Simulation summary

PbSiGe₂ (Amm2) by r2SCAN → longest distance from Si to its first shell of neighbours 2.695 Å
orthorhombic MnCoSi (Pnma), uniaxial strain ∥ [010]: +1% by r2SCAN → longest distance from Si to its first shell of neighbours 2.569 Å, mean transverse strain -0.290 %
ZrTi₂NiSi₄ (Pm), biaxially strained by -3.6% in the (001) plane by PBEsol → longest distance from Si to its first shell of neighbours 2.887 Å, strain normal to the (001) plane 7.638 %
Ag₂SiSeTe₂ (Cmc2₁), biaxially strained by +1.6% in the (100) plane by r2SCAN → longest distance from Si to its first shell of neighbours 2.484 Å, strain normal to the (100) plane -1.882 %
W₂MoGe₂Si₄ (Fmm2) by PBEsol → longest distance from Si to its first shell of neighbours 2.688 Å
LaRhSi₂ (Cmcm), uniaxial strain ∥ [010]: -1% by r2SCAN → longest distance from Si to its first shell of neighbours 2.498 Å, mean transverse strain 0.350 %
ordered Si₂.₅Ge₁.₅C (Cm), external pressure of 3 GPa by r2SCAN → longest distance from Si to its first shell of neighbours 2.335 Å, change in volume -2.529 %
ZrNbSiGe (Pmmm), biaxially strained by +1% in the (100) plane by r2SCAN → longest distance from Si to its first shell of neighbours 2.686 Å, strain normal to the (100) plane -0.796 %